Simulation summary

strontium nickel tin silicide (Sr2Ni4SnSi) (P-3m1) by r2SCAN -> G 33.3 GPa, Young's modulus 87.0 GPa, Poisson's ratio (μ) 0.31, volumetric mass density 5.78 g/cm³, hydrostatic bulk modulus 71.5 GPa, AU 2.2
Ca2Pd3AuGa4 intermetallic (P-4m2) by r2SCAN -> Ca 3d contribution to N(EF) in states per eV per Ca atom 0.46, Pd 4d contribution to N(EF) in states per eV per Pd atom 0.25, Au 5d contribution to N(EF) in states per eV per Au atom 0.13, Ga 4s contribution to N(EF) in states per eV per Ga atom 0.075, Ga 4p contribution to N(EF) in states per eV per Ga atom 0.61